Calculations on BeSiP2 (space group I-42d) with GGA-PBEsol (remark: doubtful) yield a low-frequency dielectric constant of 11.
With GGA-PBEsol, we obtain for K3GeSe3 (space group C2/m, no. 12) a low-frequency dielectric constant of 9.
With GGA-PBEsol, we obtain for Rb3InH6 (space group Fm-3m, no. 225) (with the lattice vectors of Rb3RhH6) a low-frequency dielectric constant of 12.
With GGA-PBEsol, we obtain for Ba3HfZr2O9 (space group P-3m1) a low-frequency dielectric constant of 63.